DFT results

V_{O} in wurtzite BeO (net spin 0 μB at charge +2 and 1 μB at charge +1) was studied in DD-r2SCAN (remark: such values missed their lab check), where its classical (Franck-Condon) emission energy for radiative electron capture at charge +2 equals 4.43 eV, its vertical optical ionization energy, electron to the conduction band, initial charge state +1 equals 8.60 eV, its vertical photoluminescence energy for hole capture at charge +1 equals 3.11 eV and its vertical valence-band-to-defect transition energy, initial charge +2 equals 7.28 eV.

Within rev-vdW-DF2//r2SCAN+rVV10, the ligand transfer F* + Al(C2H5)3 → C2H5* + AlF(C2H5)2, which hands C2H5 to a top Hf atom (originally bonded to 6 F) on a-HfF₄ (1.39 nm² cell) (remark: r2SCAN+rVV10 missed its lab check on barriers; a higher saddle may lie on the way; a lower path may exist; a more strongly bound state lies off this path; one site of one small amorphous model) is found to have an overall activation barrier including product desorption (maximum energy increase from any state to a subsequent one) of 1.71 eV.

Within RPBE//rev-vdW-DF2, the reaction 5 Al(CH3CH(CH2)CH3)3(g) + Ti(N(CH3)2)2Cl2(g) → Al3Ti(s) + 2 AlCl(g) + 15 CH3C(CH2)CH3(g) + 2 CH3NCH2(g) + 17/2 H2(g) (remark: this method missed its lab check, putting depositions too far uphill) is found to have a ΔE_elec of reaction of 11.59 eV, a free energy change of the reaction at 200 °C, 1 bar of each gas of -5.94 eV, a free energy change of the reaction at 300 °C, 1 bar of each gas of -9.05 eV and a free energy change of the reaction at 400 °C, 1 bar of each gas of -12.17 eV.

Rh_{Mg} in MgO (net spin 1 μB at charge 0 and 2 μB at charge -1) was studied in DFT-HSE06 (remark: the carrier changes its orbital on the way; from an extrapolated curve; such barriers missed their lab check, and real ones can be far lower), where its classical hole-capture energy barrier from the crossing of the configuration-coordinate curves, initial charge -1 equals 1.41 eV.

The Mg_{In}-Ge_{In} complex in c-In₂O₃ (charge 0, on the In site with 6 O at 2.18 Å and the In site with 6 O at 2.13 to 2.23 Å, atom: Ge with 6 O at 1.91 to 2.00 Å, part of the defect) was studied in PBEsol ΔSCF on r2SCAN geometries (remark: such values missed their lab check), where its Ge 2p binding energy minus that of germanium substituting for indium in charge state +1 equals -0.44 eV.

Cr on Mo's site beside an adatom of H in free-standing monolayer 2H-MoTe2 was studied in DFT-HSE06 (remark: the same atoms are lower as another defect; such sites, shapes and spins missed their lab check), where its Bader charge of the Cr atom in charge state 0 equals 0.84 e, its dNN(H–Te), q = 0 equals 1.70 Å, its height of the H atom above the outermost atomic plane (q = 0) equals 1.30 Å, its Bader charge of the H atom in charge state 0 equals -0.24 e, its dNN(Cr–Te), q = -1 equals 2.60 Å and its Bader charge of the Cr atom in charge state -1 equals 0.85 e.

The reaction Hf(C2H5)* + F* + Zn(C2H5)2(g) → Hf(C2H5)2* + ZnF(C2H5)(g) at a top Hf atom (originally bonded to 6 F) on amorphous HfOF2 (1.39 nm² cell) was studied in ωB97M-V//r2SCAN+rVV10 (remark: not checked against measurements; a state may be metastable; one site of one small amorphous model), where its reaction energy ΔE for taking up the ligand equals 0.89 eV.

Within DD-r2SCAN, the V_{Ge}-Ga_{Si} complex in zinc-blende Si₀.₅Ge₀.₅ (an ordered alloy, net spin 0 μB at charge +1 and 1 μB at charge 0) (remark: the same atoms are lower as another defect; the carrier changes its orbital on the way; such barriers missed their lab check, and real ones can be far lower) is found to have a Marcus electron-capture barrier, q = +1 of 2.10 eV, a classical hole-capture energy barrier from the crossing of the configuration-coordinate curves, initial charge 0 of 0.01 eV and a hole capture barrier from Marcus theory (initial charge state 0) of 0.00 eV.

Within DFT-r2SCAN, Cd substituting for B at the B core of a 90° Shockley partial in BAs (space group F-43m, no. 216) (Burgers vector 1/6⟨112⟩, line along ⟨110⟩, glide plane (111), core structure: glide set, with the double-period reconstruction, one defect per 13.5 Å of line) (remark: this method missed its lab check in Si) is found to have a dislocation binding energy of the defect with charge +1, positive if attractive of 2.15 eV and a dislocation binding energy of the defect with charge 0, positive if attractive of 1.78 eV.

An O atom (bonded to C, and to Al of the surface) of intact adsorbed acetylacetone (enol) on bare non-crystalline Al₂O₃ (coverage 0.90 per nm²) was studied in PBEsol ΔSCF on r2SCAN+rVV10 geometries (remark: one small patch, and a learned potential made the glass; at best metastable, as a reacted form is lower), where its binding energy Eb of the oxygen 1s level with respect to the vacuum level of the surface without adsorbates (calibrated to one measured line) equals 537.45 eV and its ΔBE(O 1s) vs. the substrate peak equals 0.56 eV.

Within HSE06 on r2SCAN geometries, a Ga atom (neighbours O at 1.82, 1.84 and 1.88 Å; H at 1.58 Å; nearest metal Ga at 3.03 Å; 1.58 Å from the defect) at an O vacancy holding one H (charge +1; as H on metal; the missing O was bonded to 3 Ga; nearest metals Ga at 1.7 Å, Ga at 1.9 Å, Ga at 2.3 Å, Ga at 3.0 Å and Ga at 3.7 Å) in a-Ga₂O₃ (remark: such values missed their lab check; a learned potential made the glass) is found to have a NQCC C_Q for Ga-71 of -11.9 MHz and a quadrupolar asymmetry of 0.66.

Within HSE06 on r2SCAN geometries, an O atom (bonded to 1 In, 2 Ga and 1 Zn at 1.88 to 2.35 Å) in amorphous In-Ga-Zn-O (In:Ga:Zn = 1:4:1) (defect-free, quenched sample 6) (remark: such values missed their lab check; a learned potential made the glass) is found to have a ¹⁷O quadrupole coupling C_Q (eQV_zz/h) of 2.20 MHz.